With r²SCAN+rVV10, we obtain for HfTi7N8 [Fm-3m, cubic] a shear modulus of 198 GPa and a Young's modulus of 485 GPa. Calculations on NiNb2O6 [P-1, triclinic] with r²SCAN+U yield a shear modulus of 52 GPa and a Young's modulus of 133 GPa. With r2SCAN, we obtain for VTe7S8O32 [P1, triclinic] a shear modulus of 24 GPa and a Young's modulus of 57 GPa. With r2SCAN, we obtain for SrPd4P3 [P4/mmm, tetragonal] a shear modulus of 47 GPa and a Young's modulus of 125 GPa. With r²SCAN+rVV10, we obtain for Ca6Hg5Tl [Immm, orthorhombic] a shear modulus of 24 GPa and a Young's modulus of 61 GPa. Calculations on TmPd2In [Fm-3m, cubic] with r2SCAN yield a shear modulus of 41 GPa and a Young's modulus of 110 GPa. Calculations on BiZr4Te3 [Pmmn, orthorhombic] with r2SCAN yield a shear modulus of 28 GPa and a Young's modulus of 67 GPa. Calculations on hexagonal InN with r²SCAN+rVV10 yield a shear modulus of 56 GPa and a Young's modulus of 148 GPa. Calculations on ZrAs [P213, cubic] with r2SCAN yield a shear modulus of 74.6 GPa and a Young's modulus of 188 GPa. With PBEsol, we obtain for Ni5GeP [P4/mmm, tetragonal] a shear modulus of 80 GPa and a Young's modulus of 214 GPa. Calculations on ScGe [Cmcm, orthorhombic] with r2SCAN yield a shear modulus of 64 GPa and a Young's modulus of 157 GPa. Calculations on Sr2TaO3N [Immm] with r²SCAN+rVV10 yield a shear modulus of 88 GPa and a Young's modulus of 221 GPa.